a-InGaZnO4 (cooling rate 270 K/ps), O atom (bonded to 1 In, 1 Ga and 2 Zn; to 2 In and 2 Zn without the defect; 3.49 Å from the defect) at an O vacancy (charge 0; the missing O was bonded to 1 In, 1 Ga and 2 Zn; nearest metals Ga at 1.5 Å, Zn at 1.8 Å, In at 2.3 Å, Zn at 2.6 Å and Ga at 3.4 Å) / r2SCAN meta-GGA (remark: such values missed their lab check; a learned potential made the glass; the structure isn't a minimum in HSE06; includes a lasting rearrangement of the glass; the sign means little, as η is near 1) / electric quadrupole coupling constant C_Q of the O-17 nucleus 1.77 MHz / asymmetry parameter η of the electric field gradient tensor 0.95